First-principles data

scalar-relativistic PBE0 gives an isolated system of one neutral beryllium atom and one neutral krypton atom (lowest electronic state found, relative to the separate atoms) (remark: not checked against measurements) a two-body interaction energy at 0.8 Å separation of 89.56 eV, a two-body interaction energy at 0.9 Å separation of 60.94 eV, a two-body interaction energy at 1 Å separation of 41.48 eV, a two-body interaction energy at 1.1 Å separation of 28.13 eV, a two-body interaction energy at 1.2 Å separation of 19.09 eV and a two-body interaction energy at 1.3 Å separation of 13.04 eV.
scalar-relativistic MP2 gives an isolated system of one neutral arsenic atom and one neutral ruthenium atom (lowest electronic state found, relative to the separate atoms) (remark: not checked against measurements) a two-body interaction energy at 0.45 Å separation of 3060.6 eV, a two-body interaction energy at 0.5 Å separation of 2195.1 eV, a two-body interaction energy at 0.6 Å separation of 1158.9 eV, a two-body interaction energy at 0.7 Å separation of 665.7 eV, a two-body interaction energy at 0.8 Å separation of 407.0 eV and a two-body interaction energy at 0.9 Å separation of 255.9 eV.
scalar-relativistic r2SCAN gives an isolated system of one neutral ruthenium atom and one neutral rhodium atom (lowest electronic state found, relative to the separate atoms) (remark: not checked against measurements) a two-body interaction energy at 0.3 Å separation of 11565.9 eV, a two-body interaction energy at 0.35 Å separation of 7953.6 eV, a two-body interaction energy at 0.4 Å separation of 5471.6 eV, a two-body interaction energy at 0.45 Å separation of 3874.9 eV, a two-body interaction energy at 0.5 Å separation of 2838.9 eV and a two-body interaction energy at 0.6 Å separation of 1619.2 eV.
scalar-relativistic LDA gives an isolated pair of neutral Nb and In atoms (lowest electronic state found, relative to the separate atoms) (remark: not checked against measurements) a two-body interaction energy at 0.35 Å separation of 8025.6 eV, a two-body interaction energy at 0.4 Å separation of 5513.5 eV, a two-body interaction energy at 0.45 Å separation of 3918.7 eV, a two-body interaction energy at 0.5 Å separation of 2887.6 eV, a two-body interaction energy at 0.6 Å separation of 1662.4 eV and a two-body interaction energy at 0.7 Å separation of 979.6 eV.
scalar-relativistic LDA gives an isolated system of one neutral chlorine atom and one neutral tin atom (lowest electronic state found, relative to the separate atoms) (remark: not checked against measurements) a two-body interaction energy at 0.25 Å separation of 8903.2 eV, a two-body interaction energy at 0.3 Å separation of 5943.2 eV, a two-body interaction energy at 0.35 Å separation of 4056.6 eV, a two-body interaction energy at 0.4 Å separation of 2841.9 eV, a two-body interaction energy at 0.45 Å separation of 2057.2 eV and a two-body interaction energy at 0.5 Å separation of 1531.4 eV.
scalar-relativistic CCSD(T) predicts that an isolated pair of neutral Fe and As atoms (lowest electronic state found, relative to the separate atoms) (remark: not checked against measurements) has a two-body interaction energy at 0.9 Å separation of 167.7 eV, a two-body interaction energy at 1.1 Å separation of 63.34 eV, a two-body interaction energy at 1.2 Å separation of 39.46 eV, a two-body interaction energy at 1.3 Å separation of 24.47 eV, a two-body interaction energy at 1.4 Å separation of 14.73 eV and a two-body interaction energy at 1.5 Å separation of 8.695 eV.
scalar-relativistic r2SCAN predicts that an isolated system of one neutral neon atom and one neutral strontium atom (lowest electronic state found, relative to the separate atoms) (remark: not checked against measurements) has a two-body interaction energy at 0.2 Å separation of 7317.6 eV, a two-body interaction energy at 0.25 Å separation of 4608.8 eV, a two-body interaction energy at 0.3 Å separation of 3022.7 eV, a two-body interaction energy at 0.35 Å separation of 2059.5 eV, a two-body interaction energy at 0.4 Å separation of 1456.8 eV and a two-body interaction energy at 0.45 Å separation of 1066.6 eV.
scalar-relativistic r2SCAN gives an isolated system of one neutral sodium atom and one neutral magnesium atom (lowest electronic state found, relative to the separate atoms) (remark: not checked against measurements) a two-body interaction energy at 0.8 Å separation of 94.42 eV, a two-body interaction energy at 0.9 Å separation of 57.58 eV, a two-body interaction energy at 1 Å separation of 36.17 eV, a two-body interaction energy at 1.1 Å separation of 23.62 eV, a two-body interaction energy at 1.2 Å separation of 16.12 eV and a two-body interaction energy at 1.3 Å separation of 11.51 eV.